Calculated properties

- rhombohedral TiHfCN (R3m): DFT (PBEsol) cell length a 3.123 angstrom, lattice parameter c 15.26 angstrom
- tetragonal Ti2CN (P4/mmm): DFT (PBE) cell length a 3.032 angstrom, lattice parameter c 4.286 angstrom
- tetragonal ScBS3 (I-4m2), (100) facet, film thickness 6.8 Å: DFT (PBE) calculated band-gap energy 0.22 eV
- Sr2Ca2Bi2O (Imm2), (100) surface, 9.6 Å film: DFT (r2SCAN) calculated band-gap energy 0.48 eV